Calculated properties

With r2SCAN+SOC, we obtain for tetragonal CaPtIn5 (P4/mmm) a volume of 23.7 Å³/atom.

With DFT-PBEsol, we obtain for orthorhombic Al6NP5 (Pmm2) a theoretical band gap of 0.27 eV.

Calculations on tetragonal MgHgGe2As4 (I-4) (ε_[001] = -1.2%, uniaxial) with PET-OMAD-S (machine-learned potential) (remark: without LO-TO splitting) yield a highest zone-center phonon frequency of 290 cm-1.

Calculations on tetragonal TiCo2Al2 (I4/mmm) (at 6 gigapascals) with DFT-HSE06 (remark: doubtful: it relaxed to a cell whose proportions differ from the given one's by over 8%) yield a lowest optical phonon at the zone centre (negative if imaginary) of 177.7 cm⁻¹.

Calculations on hexagonal Be2Ru (P63/mmc) with r2SCAN+D3(BJ)-ATM yield a density of states within about 0.4 eV of the Fermi level of 0.596 states/eV per atom.

With r2SCAN+SOC, we obtain for cubic Zr6AuAg (Pm-3) a formation energy of -0.21 eV/atom.

Calculations on hexagonal Ta5Zn (P-62m) with OFR2 yield a formation energy of 0.23 eV/atom.

Calculations on Hg2Cd3S2Te3 (R3m) with DFT-r2SCAN yield a density of 6.286 g/cm³, a mean distance to the nearest neighbour of 2.668 Å, a lattice constant a of 4.456 Å, a lattice constant c of 54.63 Å and a mean distance from the Cd site to its first shell of neighbours of 2.725 Å.